Computed values

CrH2 (space group Fm-3m), on the lattice of VH2
functional: MACE-MPA-0 (machine-learned potential)
GH: 63.10 GPa
E_VRH: 137.1 GPa
elastic stiffness constant C11: 158.2 GPa
elastic stiffness constant C12: 3.86 GPa
elastic stiffness constant C44: 55.14 GPa
ν_VRH: 0.087

Pt6Ge2Si (space group P-6)
functional: MACE-MPA-0 (machine-learned potential)
GH: 21.52 GPa
E_VRH: 62.22 GPa
elastic stiffness constant C11: 220.2 GPa
elastic stiffness constant C12: 201.5 GPa
elastic stiffness constant C13: 168.1 GPa
elastic stiffness constant C33: 208.3 GPa